Simulation summary

Within DFT (r2SCAN), the (10-14) twin boundary in WC-type MoP (remark: not checked against measurements; a lower structure may exist) is found to have a W$_{sep}$ referenced to bulk-cut surfaces after relaxation of 3.94 J/m^2.

Within r2SCAN + T-matrix and Boltzmann transport, substitutional gallium on the aluminum site (GaAl) in aluminum arsenide (AlAs) (neutral) (remark: this method missed its lab check) is found to have a critical defect density n$_{c}$ for a 10% loss of lattice thermal conductivity (LTC) at 300 K of 1.1e+19 cm⁻³ and a critical defect density n$_{c}$ for a 50% loss of lattice thermal conductivity (LTC) at 300 K of 1.6e+20 cm⁻³.

the gas-phase reaction Mo(OMe)4 → MoH(OMe)3 + HCHO was studied in PBE0-D3(BJ) (remark: not checked against measurements; a ground state's spin is unsure), where its enthalpy change of the reaction at 298 K equals 141.9 kJ/mol and its reaction entropy ΔS$_{r}$ (298 K, 1 bar) equals 196 J/(mol K).

Within r2SCAN+rVV10, α-cristobalite SiO2(101) with 4.9 single silanols per nm², after adsorbing 0.6 HCl per nm² (1.63 nm² cell) (remark: from a provisional projection) is found to have an average Si-O back-bond ICOHP before surface modification (bonds that stay intact, surface Si that receives 1 added Cl) of -9.00 eV and a final-state average ICOHP of the unbroken back bonds to O of surface Si atoms having 1 added Cl neighbors of -8.94 eV.

Within rev-vdW-DF2//r2SCAN+rVV10, AlN(10-10), with one OH on each top Al and one H on each top N, after replacing 1.1 OH per nm² by Cl (0.93 nm² cell) (remark: the starting surface has a lower form) is found to have a vacuum level shift relative to the unmodified surface, referenced to the electrostatic potential deep in the slab of 0.33 eV.

Within harmonic transition-state theory on RPBE//rev-vdW-DF2, scission of surface-bound Si(CH$_{3}$)$_{3}$ into surface-bound Si(CH$_{3}$)$_{2}$ and CH$_{3}$ on Ru(0001) is found to have a log₁₀ of the forward rate constant k$_{f}$ (s⁻¹) at 200 °C of 10.3, a log₁₀ of the forward rate constant k$_{f}$ (s⁻¹) at 300 °C of 10.7, a log₁₀ of the forward rate constant k$_{f}$ (s⁻¹) at 400 °C of 11.0 and a log10 of the reverse rate constant in s⁻¹ at 300 °C, per site at unit coverages of 6.4.

a single Cu adatom on bare rutile TiO2(110) was studied in transition-state theory on PBEsol with r2SCAN+rVV10's prefactor (remark: the same calculation in r2SCAN+rVV10 missed its lab check on barriers; depends on the slab's thickness), where its hopping rate per path in the second easiest direction at 25 °C equals 1.1e-10 s⁻¹, its hopping rate per path in the second easiest direction at 100 °C equals 4.1e-06 s⁻¹, its hopping rate per path in the second easiest direction at 250 °C equals 0.67 s⁻¹ and its hopping rate per path in the second easiest direction at 400 °C equals 530 s⁻¹.

Within RPBE + defect scattering theory, Ar on Al's site in CuAl2 (I4/mcm) (remark: not checked against measurements) is found to have a direction-averaged residual resistivity per atomic percent in the dilute limit of 11.6 μΩ cm per at.%.

The reaction Zr* + 4 F* + Ga(NMe2)3(g) → Zr vacancy + ZrF3(NMe2)(g) + GaF(NMe2)2(g) at a top Zr atom (originally bonded to already come out onto the surface, 6.4 Å from its site, and has 6 F) on fluorinated ($\bar{1}$11) surface of monoclinic ZrO$_{2}$ with 18.0 F atoms per nm² (in a rebuilt form of the surface, 1.33 nm² cell) was studied in ωB97M-V//r2SCAN+rVV10 (remark: r2SCAN+rVV10 missed its lab check on which materials etch; the surface has many rebuilt forms, and lower ones may exist; the surface is metastable, as it has a lower form), where its overall reaction energy per atom removed equals 2.98 eV.

An O atom (bonded to 1 In, 1 Ga and 2 Zn at 1.88 to 2.18 Å) in amorphous InGaZnO_x (In/Ga/Zn molar ratio 1/3/2) (defect-free, quenched sample 5) was studied in LAK on r2SCAN geometries (remark: such values missed their lab check; a learned potential made the glass), where its ¹⁷O QCC (C_Q) equals 2.28 MHz.

a 5-atom Mo cluster on a θ-TaN(0001) slab whose next N plane is replaced entirely by NH (lowest form found, unreacted with the surface) was studied in RPBE (remark: the same calculation in r2SCAN+rVV10 missed its lab check; a much lower form may have been missed; rests on an intact structure that is metastable against reacting with the surface; an idealized termination), where its E$_{b}$ = [n E$_{adatom}$/slab − E$_{cluster}$/slab − (n − 1) E$_{slab}$]/n equals 1.07 eV, its energy cost of splitting off one atom as an isolated adatom equals 1.32 eV, its excess energy per atom relative to the bulk metal equals 2.45 eV, its per-atom atomisation energy of the adsorbed cluster into gas-phase atoms, leaving the clean slab equals 3.20 eV and its dissociation energy into adsorbed 3-atom and 2-atom clusters equals 1.69 eV.

H2 adsorbed on a full inhibitor layer of CF3COOH (bound by CF3COOH + NH2* → C2O2F3* + NH3; 3.4 per nm²) on NH$_{2}$/NH-terminated amorphous Si$_{3}$N$_{4}$ (4.3 NH$_{2}$/nm², 4.3 NH/nm²) (1.16 nm² cell) was studied in r2SCAN+rVV10 (remark: this method missed its lab check on layers' densities and losses; one patch of a glass that a learned potential made; the slab has a lower form), where its adsorption energy for molecular (undissociated) adsorption, negative if favourable equals -0.10 eV.

Substitutional carbon on the sulfur site (CS) in CdI2-type hafnium disulphide (with the pure elements as reservoirs) was studied in hybrid DFT (HSE06) (remark: not checked against measurements), where its midgap formation energy equals 5.19 eV, its defect charge state q (E$_{F}$ at midgap) equals -2 e, its formation energy in the +2 charge state with the Fermi level at the valence band maximum equals 3.94 eV, its formation energy in the +1 charge state with the Fermi level at the valence band maximum equals 4.67 eV, its formation energy in the 0 charge state with the Fermi level at the valence band maximum equals 5.42 eV and its formation energy in the -2 charge state with the Fermi level at the valence band maximum equals 7.03 eV.

gaseous WF2Cl2 (name: dichlorodifluorotungsten) was studied in binary-encounter-Bethe (BEB) theory on Hartree-Fock orbitals with an ωB97M-V threshold (remark: not checked against measurements; Hartree-Fock's electronic state may differ from DFT's), where its total electron-impact ionization cross section Q$_{ion}$(70 eV) equals 11.5 Å², its total electron-impact ionization cross section Q$_{ion}$(100 eV) equals 11.6 Å², its total electron-impact ionization cross section Q$_{ion}$(200 eV) equals 9.66 Å², its total electron-impact ionization cross section Q$_{ion}$(500 eV) equals 5.93 Å² and its total electron-impact ionization cross section Q$_{ion}$(1000 eV) equals 3.66 Å².

an interstitial Mo in p-OSG (SiCOH), CH3/Si = 2/3 (charge +1, Fermi level at mid-gap, mean over cells' lowest sites) was studied in r2SCAN+rVV10 on r2SCAN geometries (remark: not checked against measurements; the glass is a bond-switching model), where its formation energy in the Mo-rich limit (bulk Mo reference) equals 4.44 eV and its dissolution energy with respect to a free Mo atom equals -1.55 eV.

An O atom (bonded to 1 In and 2 Zn at 1.95 to 2.03 Å) in amorphous InGaZnO_x (In/Ga/Zn molar ratio 1/3/6) (defect-free, quenched sample 4) was studied in LAK on r2SCAN geometries (remark: such values missed their lab check; a learned potential made the glass), where its ¹⁷O QCC (C_Q) equals 5.75 MHz.

P adsorbed on free-standing single-layer 2H-MoS$_{2}$ was studied in hybrid DFT (HSE06) (remark: the same atoms are lower as another defect; such sites, shapes and spins missed their lab check), where its total spin magnetisation (q = +1) equals 2 Bohr magnetons, its shortest P–S interatomic distance at charge +1 equals 2.08 Å, its P atom height h relative to the outer atomic plane of the sheet at charge +1 equals 2.04 Å, its q$_{Bader}$(P), charge state +1 equals 0.62 e, its total spin magnetisation (q = 0) equals 1 Bohr magnetons and its shortest P–S interatomic distance at charge 0 equals 2.01 Å.

Within ωB97M(2)//PBE0-D3(BJ), the gas-phase reaction Pb(NEt2)4 → Pb(NHEt)(NEt2)3 + C2H4 (remark: not checked against measurements) is found to have an enthalpy change of the reaction at 298 K of 80.6 kJ/mol.

The hop of a host Zr atom into an adjacent Zr vacancy in zirconium disilicide (ZrSi$_{2}$) (Cmcm, orthorhombic) (3.67 Å jump with fractional vector 0, 0, -1) was studied in RPBE + a wind-force scattering model (remark: the same calculation in r2SCAN missed its lab check; its sign is often wrong in transition metals), where its wind effective valence times resistivity, K, with the current parallel to the atomic jump (negative sign for a wind force along the electron flow) equals -275 μΩ-cm.

Within ωB97M-V without VV10//ωB97X-D3(BJ), gaseous RhCl4 (name: rhodium tetrachloride) (remark: not checked against measurements) is found to have a mean static electronic polarizability volume α′ of 16.0 Å³.

Within DFT (PBEsol), substitutional titanium on the aluminum site (TiAl) in CuAl (C2/m, monoclinic) (the 2d Al site, cell with β = 125°) (remark: not checked against measurements) is found to have a formation energy relative to the most stable Ti site in the extreme Cu-rich limit, where a native defect has zero formation energy of 0.32 eV, a formation energy relative to the most stable Ti site in the extreme Al-rich limit, where a native defect has zero formation energy of 0.88 eV and a formation energy relative to the most stable Ti site, at the midpoint of the chemical potential range of 0.41 eV.

Within ωB97M-V/SMD//B3LYP-D4, the Si-C bond-breaking step in wet etching of low-k SiCOH (modeled by the SiF$_{3}$-CH$_{3}$ cluster) by HF in water (no further explicit waters, etchant at 1 mol/L, direct path with no adduct) (remark: this method missed its lab check) is found to have a gas-phase electronic energy component of the Gibbs free energy of activation at 25 °C of 164.8 kJ/mol, a contribution of implicit solvation to the free energy of activation at 25 °C of -25.3 kJ/mol, a ZPE correction to the activation free energy at 25 °C of -3.3 kJ/mol, a thermal correction to ΔH‡ at 25 °C (ZPE not included) of -3.7 kJ/mol and an entropic contribution (−TΔS‡) to the Gibbs free energy of activation at 25 °C of 35.9 kJ/mol.

fluorine interstitial (F_i) in low-density amorphous InGaZnO$_{4}$, density 4.75 g/cc (at a site where it rests at charge -1 as a fluoride ion, with F bonded to Zn at 1.95 Å, In at 2.25 Å, Fermi level at the conduction band minimum, against ½F2) was studied in HSE06 (relaxed in HSE06) (remark: a learned potential made the glass; not checked against measurements; one site in one model), where its formation energy of the defect in the -1 charge state equals -3.05 eV.

the gas-phase dissociation Cr(CO)4⁻ → Cr(CO)3⁻ + CO was studied in ωB97M-V//ωB97X-D3(BJ) (remark: not checked against measurements; the double hybrid and the other functionals disagree; a ground state's spin is unsure), where its D(0 K) equals 1.66 eV.